DFT results

* ThOs2P2 (Pnma): HSE theoretical energy band gap 0.6 eV
* As1 Si3 (P-3m1): r²SCAN+rVV10 theoretical energy band gap 0.5 eV
* Pd1 Pt1 Se2 (P2<sub>1</sub>/c): r²SCAN theoretical energy band gap 0.5 eV
* Ga1 O3 Ta1 (R3m): HSE theoretical energy band gap 2.2 eV
* Ba3 Ge4 Se1 (I4/mcm): HSE theoretical energy band gap 0.8 eV
* Mg2 P2 Se6 (R-3): HSEsol theoretical energy band gap 3.0 eV
* Ba2 O7 Ra2 (Pmma): HSE theoretical energy band gap 3.3 eV
* Cl4 K1 Nd1 (P4/mmm): r²SCAN+rVV10 (remark: 4f levels left out) theoretical energy band gap 4.0 eV
* O5 Pb2 U1 (Immm): HSE06+D3 theoretical energy band gap 3.2 eV
* Mg11 Se12 Zn1 (P3m1): HSE theoretical energy band gap 2.7 eV
* Mn1 Ta1 Te1 (F-43m): r²SCAN theoretical energy band gap 0.6 eV
* Au1 Bi9 Nb4 O36 W4 (Pm): HSE theoretical energy band gap 2.1 eV